Simulation summary

1. YScAl2N4 (R3m, #160), point defect Pb(Y), 1/4 substitution: r2SCAN+rVV10 total spin magnetic moment of the cell 0.969 Bohr magnetons, max. atomic spin moment ms 0.148 Bohr magnetons
2. Sr2Au5Al5 (Pmmm, #47), point defect Ga(Al) (next to 3 Al and 5 Au), 1/10 substitution: r2SCAN-L (remark: doubtful: it includes the strain energy of another functional's geometry) energy of substitution 0.22 eV
3. FePt2Au (R-3m, #166): GGA-PBEsol ΔHf -0.08 eV per atom
4. Hf5NbIn2 (C2/m, #12), point defect Sn(In), 1/8 substitution: GGA-PBEsol (remark: doubtful: it relaxed to a cell whose proportions differ from the given one's by over 8%) DOS within ~0.4 eV of EF 0.904 states/eV per atom
5. Co3NiB4 (Pm, #6): rev-vdW-DF2 DOS within ~0.4 eV of EF 0.398 states/eV per atom
6. In7GaP7As (Pm, #6), point defect S(P) (site 5 of 7), 1/14 substitution: HSE06 calculated widest band gap in the vicinity of the Fermi level 1.141 eV, calculated gap between the highest occupied and lowest unoccupied levels 0.000 eV
7. Na2MnSnO4 (P2/m), neutral Mn vacancy, 32-atom cell, from the pure elements: GGA-PBEsol E_form -0.02 eV
8. ordered PbS0.5Se0.5(1 0 0) (P4/nmm, #129), 13.0 Å thin film: HSE06 ionization potential (IP) 4.84 eV
9. Ti2Co(1 0 0) (I4/mcm, #140), 11.6 Å thin film: GGA-PBEsol E_vac − EF 3.16 eV
10. TaRh6Pt5 (Cmmm, #65): r²SCAN cell length a 3.894 Å, lattice parameter b 11.64 Å, lattice parameter c 7.737 Å
11. Ag2CuSnSe4(1 0 0) (I-42m, #121), 11.4 Å thin film: LDA DOS within ~0.2 eV of EF 0.436 states/eV per atom
12. Mg2ScZrAu2Ag2 (P-4m2, #115), point defect Ta(Zr), 1/4 substitution: r2SCAN+rVV10 (remark: doubtful: it includes the strain energy of another functional's geometry) energy of substitution 1.66 eV